spinel Zn2SnO4 [Fd-3m] by r²SCAN (remark: doubtful: it includes the strain energy of another functional's geometry) → formation energy -1.65 eV/atom
HfTa$_3$Nb$_2$N$_6$ [Cm] by r²SCAN (remark: doubtful: it includes the strain energy of another functional's geometry) → formation energy -1.23 eV/atom
fluorite CeO$_2$ by PBE+D3 (remark: doubtful: it includes the strain energy of another functional's geometry) → formation energy -3.43 eV/atom [lab value: formation enthalpy = -1083 kJ/mol, or -3.742 eV/atom (298.15 K)]
ordered K$_2$Se$_{0.5}$Te$_{0.5}$ [R$\bar{3}$m] by PBEsol+D3(BJ) (remark: doubtful: it includes the strain energy of another functional's geometry) → formation energy -1.05 eV/atom
RuNiSi4 [P4/mmm] by MACE-MPA-0 (machine-learned potential) (remark: doubtful: it relaxed to a cell whose proportions differ from the given one's by over 8%) → formation energy -0.37 eV/atom
Na2PtH4 [I4/mmm] by SevenNet-0 (machine-learned potential) → formation energy -0.40 eV/atom
Si6As5P, sheet by PBE → formation energy -0.10 eV/atom
CuAl$_2$O$_4$ [Fd$\bar{3}$m] by PBE (remark: doubtful: it includes the strain energy of another functional's geometry) → formation energy -2.33 eV/atom [lab value: formation enthalpy = -1823 kJ/mol (298 K)]
HfMo$_2$Si$_6$ [C222] by PET-OMAD-S (machine-learned potential) → formation energy -0.55 eV/atom
GaBi [P4/nmm] by PBEsol → formation energy 0.04 eV/atom
YSc$_3$InN$_5$ [Imm2] by optB88-vdW (remark: doubtful: it includes the strain energy of another functional's geometry) → formation energy -1.63 eV/atom
PtNiGeSi [P4mm] by PBE (remark: doubtful: it includes the strain energy of another functional's geometry) → formation energy -0.34 eV/atom